r2SCAN+rVV10 run on SiOCH model surface of methylated a-SiO2 (2.8 Si-CH3/nm², 1.4 OH/nm²), reaction [C4H7O2]* + Ru(tmm)(CO)3 → [C4H7O2]Ru(tmm)(CO)2* + CO (Ru(tmm)(CO)3 = tricarbonyl(trimethylenemethane)ruthenium) at a full inhibitor layer of butanoic acid (bound by nPrCOOH + OH* → C4H7O2* + H2O; 0.7 per nm²), surface cell area 1.45 nm² (remark: an unconfirmed saddle; one patch of a glass that a learned potential made; the slab may have a lower form) finished: reacting Ru-O distance at the transition state = 2.66 Å, reacting Ru-C distance at the transition state = 2.68 Å
LAK run on CuMg2 (Fddd, no. 70), structure optimized with r2SCAN, axes chosen so that c > b > a finished: ballistic conductance per area (across the (111) plane) = 0.552 ×10¹⁵ S/m²
ωB97M-V/SMD//B3LYP-D4 with no outer waters run on aqueous conversion of [MoCl(OH)4(H2O)]⁻ (distorted octahedral, triplet) to [MoOCl(OH)2(H2O)]⁻ (trigonal bipyramidal, singlet), balanced with H2O(l) (remark: not checked against measurements) finished: standard Gibbs energy change at 25 °C = 12.5 kJ/mol
LAK on r2SCAN geometries run on amorphous Ga-Zn oxide (Ga:Zn = 1:1), H atom (neighbours Zn at 1.60 Å (which has 3 O), Zn at 1.92 Å (3 O); nearest O at 2.51 and 2.68 Å) at an O vacancy holding one H (charge -1; as H on metal; the missing O was bonded to 1 Ga and 3 Zn; nearest metals Ga at 1.5 Å, Zn at 1.7 Å, Zn at 1.8 Å, Zn at 2.0 Å and Ga at 3.3 Å) (remark: such values missed their lab check, which had only other elements; a learned potential made the glass; metals trap two of the electrons, and in HSE06 such forms are almost never as stable as charge +1) finished: quadrupole coupling C_Q of ²H = 0.051 MHz, field-gradient asymmetry η = 0.49